Simulation summary

r2SCAN+rVV10 run on clean (110) surface of molybdenum, reaction Mo(C6H6)2 → C12H11Mo* + H* (by C-H scission) at a full inhibitor layer of acetylacetone (enol) (bound by Hacac → C5H7O2* + ½ H2; 3.3 per nm²), in-plane cell area 1.54 nm² (remark: a spectator ligand has slipped on or left its metal) finished: QTAIM charge of the reacting Mo atom at the transition state = 0.28 e, QTAIM charge of the reacting C atom at the transition state = -0.35 e, QTAIM charge of the reacting H atom at the transition state = -0.12 e